Crystal & Case & Functional & Remark & ΔΔE_TS (covered − clean, each vs. gas phase) [eV] \\
\hline
reaction Ir(MeCp)(cod)* → Ir(MeCp)* + cod* on Ir(111) precovered with 5.6 CO per nm² & 1.61 nm² cell, cod: 1,5-cyclooctadiene & RPBE//rev-vdW-DF2 & a lower path, on which other bonds change too, may exist; DFT didn't follow the whole path; the clean surface's value is doubtful & 0.84 \\
reaction Rh(Me-amd)(CO)2* → Rh(CO)2* + Me-amd* on Rh(111) precovered with 1.9 Me-amd per nm² & 1.57 nm² cell, Me-amd: N,N'-dimethylacetamidinate & RPBE//rev-vdW-DF2 & the saddle has no imaginary mode on a rigid slab; the saddle is mainly another motion than the bond's breaking; it binds differently on the clean surface & 0.60 \\
conversion of adsorbed CH3CH(CH3)OH to adsorbed CH3CH(CH2)OH plus adsorbed hydrogen on Ru(0001) covered beforehand by 2.9 TMM per nm² & 1.02 nm² cell, tmm: trimethylenemethane & r2SCAN+rVV10//rev-vdW-DF2 & the same calculation in rev-vdW-DF2 missed its lab check on clean surfaces' barriers; it binds differently on the clean surface & 1.19 \\
formation of CoH(PF3)3* and PF3* from CoH(PF3)4* on the Co/Si-terminated (100) facet of CoSi already carrying 15.4 Si adatoms per nm² & slab cell with a surface area of 1.56 nm² & RPBE//rev-vdW-DF2 & the layer is metastable; a lower path, on which other bonds change too, may exist; it binds differently on the clean surface; the clean surface's cell may differ in width; the clean surface's value is doubtful & 0.35 \\
reaction Ni(CH2CHCH2)2* → Ni(CH2CHCH2)* + CH2CHCH2* on the Al/Ni termination of NiAl(110) precovered by C2H5 at 5.3 per nm² & slab cell with a surface area of 0.94 nm² & optB88-vdW//rev-vdW-DF2 & the same calculation in rev-vdW-DF2 missed its lab check on clean surfaces' barriers; the layer has a lower arrangement that the search missed; the layer rearranges into a higher form than its reference, and a lower one may exist; it binds differently on the clean surface & 2.07 \\
elementary step *Ti(CH3)Cl3 → *Ti(CH3)Cl2 + *Cl on Si-terminated C54-TiSi2(111) in the presence of 8.8 preadsorbed CH3 per nm² & slab cell with a surface area of 1.36 nm² & RPBE//rev-vdW-DF2 & the barrier may be too high, as the path starts above the reactants' lowest state; the surface itself rearranges; the layer rearranges into a higher form than its reference, and a lower one may exist; may include a further rebuilding of the surface; it binds differently on the clean surface & 2.59 \\
loss of one Cl atom from adsorbed MoOCl4 to the Mo(321) surface, leaving MoOCl3* and Cl*, at a chlorine precoverage of 7.2 atoms per nm² & slab cell with a surface area of 1.11 nm² & optB88-vdW//rev-vdW-DF2 & the same calculation in rev-vdW-DF2 missed its lab check on clean surfaces' barriers; the saddle has no imaginary mode on a rigid slab; the layer rearranges into a higher form than its reference, and a lower one may exist & 4.27 \\
cleavage of SiH2Cl2* into SiHCl2* and H* on CsCl-structured RuSi(110) with Ru/Si termination and 14.4 preadsorbed Si per nm² & slab cell with a surface area of 0.97 nm² & optB88-vdW//rev-vdW-DF2 & the same calculation in rev-vdW-DF2 missed its lab check on clean surfaces' barriers; it binds differently on the clean surface & 1.53 \\
the reaction SiH4* → SiH3* + H* on Si-terminated TaSi2(10-12) precovered with 11.8 Si per nm² & 1.53 nm² cell & RPBE//rev-vdW-DF2 & it binds differently on the clean surface & 0.83 \\
reaction Si2Cl6* → 2 SiCl3* on Ni/Si-terminated NiSi(111) precovered with 1.9 Me-amd per nm² & 1.54 nm² cell, Me-amd: N,N'-dimethylacetamidinate & rev-vdW-DF2 & this method missed its lab check on clean surfaces' barriers; the search may have missed a lower arrangement of the layer; only an estimate, as no saddle converged; the clean surface's cell may differ in width; the clean surface's value is doubtful & -0.15 \\
the reaction AlH(CH3)2* → Al(CH3)2* + H* on Al-terminated Al3Ti(110) precovered with 6.4 I per nm² & 1.4 nm² cell & rev-vdW-DF2 & this method missed its lab check on clean surfaces' barriers; the layer has a lower arrangement that the search missed; the barrier may be far too high, as the path may not begin at the reactant's lowest pose; counts from the reactant's rearranged layer; the top may be too high, as its layer is in a higher form than the reactant's; it binds differently on the clean surface & 0.47 \\